Computed values

Q: What does DFT (LDA) give for cubic K2TaSnO6 (Fm-3m)?
A: The average DOS within approximately ±0.4 eV of the Fermi level is 0.495 states/eV per atom.